According to r2SCAN, Na₃GdCl₆ (R-3) has a formation energy from the elements of -2.3 eV atom⁻¹.
According to r2SCAN, ZrNb₂Fe₃C (I4₁/amd) has a formation energy from the elements of -0.3 eV atom⁻¹.
According to r2SCAN, CsLuSe₂ (P6₃/mmc) has a formation energy from the elements of -1.9 eV atom⁻¹.
According to r2SCAN, Hf2TiN4 (R3m) has a formation energy from the elements of -1.7 eV atom⁻¹.
According to r2SCAN, SrCaPb (F-43m) has a formation energy from the elements of -0.7 eV atom⁻¹.
At the r2SCAN+rVV10 level, Zr(IO3)4 (P4/n) shows a formation energy from the elements of -1.0 eV atom⁻¹.
At the PBEsol level, LuUO4 (P4/mmm) shows a formation energy from the elements of -3.5 eV atom⁻¹.
According to r2SCAN, Li₄Sc₂Nb₂C₃ (P-3m1) has a formation energy from the elements of -0.4 eV atom⁻¹.
At the r2SCAN level, CrCoB (Pnma) shows a formation energy from the elements of -0.2 eV atom⁻¹.
According to HSE06, SrMgSn (Pnma) has a formation energy from the elements of -0.6 eV atom⁻¹.
According to r2SCAN, Hf2Hg (I4/mmm) has a formation energy from the elements of -0.2 eV atom⁻¹.
At the r2SCAN+rVV10 level, Ag₂Sn₂Te₃ (R-3m) shows a formation energy from the elements of -0.2 eV atom⁻¹.
According to r2SCAN, lutetium carbodiimide (R32) has a formation energy from the elements of -0.9 eV atom⁻¹.
At the r2SCAN level, Fe₂Zn (Fd-3m) shows a formation energy from the elements of 0.2 eV atom⁻¹.
According to r2SCAN, aluminum metaphosphate (C2/c) has a formation energy from the elements of -2.5 eV atom⁻¹.
According to PBE, YCo₅ (P6/mmm) has a formation energy from the elements of -0.1 eV atom⁻¹.